Calculated properties

According to MACE-MPA-0 (machine-learned potential), Co2InAg3Cu4 [Amm2, #38] (remark: doubtful: the cell and its end members may not have kept one structure) has an energy of mixing from CoAg2Cu2 and CoIn2Cu2 in the I4/mmm structure of -24.98 meV/atom. At the MACE-MPA-0 (machine-learned potential) level, Sc on the Sr site in Sr2RuRhO6 [R-3, #148] (site fraction 1/6) shows a substitution energy of -1.4 eV. According to PBEsol, a neutral vacancy on the Ni sublattice (site 2 of 2) in Ni3AgAl4 [P4/mmm, #123] (cell size N_atoms = 32) has a density of states within about 0.4 eV of the Fermi level of 0.343 states/eV per atom. According to AM05, the Si4C (11-20) surface [R-3m, #166] (5.2 Å slab) has a density of states within about 0.2 eV of the Fermi level of 0.194 states/eV per atom. At the PBEsol+DMFT level, Ti3AlC [Pm-3m, #221] shows a calculated band gap of 0.0 eV. According to r2SCAN, Ca substituting for Y in YCuO3 [Pnma] (1 in 8) has a lattice constant a of 5.643 Å, a lattice constant b of 7.329 Å, a lattice constant c of 5.209 Å, a mean distance from the doped site to its 8 nearest neighbours of 2.464 Å and a change in volume per atom of -4.259 %. According to PBEsol, Au on the Ni site (site 2 of 2) in Pt2Ni3Cu5 [P-6m2, #187] (11.1% Au doping) has a lattice constant a of 2.606 Å, a lattice constant c of 20.85 Å, a mean distance from the doped site to its 12 nearest neighbours of 2.603 Å and a change in volume per atom of 1.721 %. At the r2SCAN level, a neutral Fe-on-Rh antisite defect in Fe4Rh4Ni5 [P-1, #2] (cell size N_atoms = 26) shows a mean outward shift of the defect site's first shell of neighbours of -0.016 Å and a largest shift of a host atom of 0.050 Å. According to HSE06, the NiGe4 (101) surface [P4/nbm, #125] (3.8 Å slab) (remark: doubtful: it includes the strain energy of another functional's geometry) has a surface energy of 0.6 J/m2. At the PET-OMat-S (machine-learned potential) level, Hg on the B site (site 4 of 4) in B3Si [C2/m, #12] (site fraction 1/48) shows a substitution energy of 5.7 eV. At the optB88-vdW level, Sr2PtAl [R3m, #160] (remark: doubtful: it includes the strain energy of another functional's geometry) shows an energy of formation of -0.7 eV/atom. According to GW (G₀W₀@HSE06), CaB2SiO6 [R-3, #148] has a calculated widest gap near the Fermi level of 9.231 eV and a calculated gap between filled and empty levels of 9.231 eV.